SG4 run on Y2SSeH2 in P-3m1, (11-20) surface, 7.5 Å film finished: VBM depth below vacuum = 4.9 eV
PBEsol run on V6IrAl in Pm-3, Ru substituting for Ir, 1 in 4 finished: average DOS within approximately ±0.4 eV of the Fermi level = 0.938 states/eV per atom